First-principles data

TlCaNaSi (space group F-43m) by PET-OMat-S (machine-learned potential) => heat of formation -0.12 eV atom⁻¹